First-principles data

At the r2SCAN level, SrCu2Ag3 (P6/mmm) shows an average interband dielectric loss factor ε″ over the 800–2500 nm band of 20.

At the r2SCAN level, Ni₃Cu₄Zn₂ (C2/m) shows an average interband dielectric loss factor ε″ over the 800–2500 nm band of 25.

At the r2SCAN level, Ca₃AuGa₃Ge₂ (P6̄2m) shows an average interband dielectric loss factor ε″ over the 800–2500 nm band of 21.

According to r2SCAN, Sc₃SnN (Cmmm) has an average interband dielectric loss factor ε″ over the 800–2500 nm band of 20.

At the r2SCAN level, Y₈Ge₃Se₄S (R3̄m) shows an average interband dielectric loss factor ε″ over the 800–2500 nm band of 4.2.

According to r²SCAN+rVV10, Y6InAs2Se3 (C2/m) has an average interband dielectric loss factor ε″ over the 800–2500 nm band of 14.

According to r2SCAN, Sc₂Pt₂Ga₃Si (Cm) has an average interband dielectric loss factor ε″ over the 800–2500 nm band of 26.

At the r2SCAN level, La₃Pd₂B₂N₃ (I4/mmm) shows an average interband dielectric loss factor ε″ over the 800–2500 nm band of 12.

According to r²SCAN+rVV10, Sc₄SbTe₃ (I4/mmm) has an average interband dielectric loss factor ε″ over the 800–2500 nm band of 5.7.

According to r2SCAN, La3Cu2Ge3 (Cmcm) has an average interband dielectric loss factor ε″ over the 800–2500 nm band of 22.

According to r2SCAN, NiRh₃Ge₄ (Pm) has an average interband dielectric loss factor ε″ over the 800–2500 nm band of 18.

At the r2SCAN level, Pd6PtAu5 (Immm) shows an average interband dielectric loss factor ε″ over the 800–2500 nm band of 42.